We ran MACE-MPA-0 (machine-learned potential) on neutral interstitial Li in Mg$_3$In$_2$SnO$_8$ (Cm, monoclinic) (28-atom cell, from the pure elements) and found that its defect formation energy is -0.54 eV. We ran PBEsol on MgIrPtZn (F-43m, cubic) and found that its near-Fermi-level density of states (DOS, window half-width ≈ 0.4 eV) is 0.294 states/eV per atom. When a neutral Pt-site vacancy in MgPt$_2$Pd$_8$ (P-1, triclinic) (33-atom cell, from the pure elements) is calculated with MACE-MPA-0 (machine-learned potential), the defect formation energy is 1.25 eV. When a Cl-on-S substitution (site 3 of 4) in NbWS$_2$Se$_2$ (Cm, monoclinic) (1 in 8) is calculated with rVV10 (remark: doubtful: it relaxed to a cell whose proportions differ from the given one's by over 8%), the near-Fermi-level density of states (DOS, window half-width ≈ 0.4 eV) is 0.413 states/eV per atom.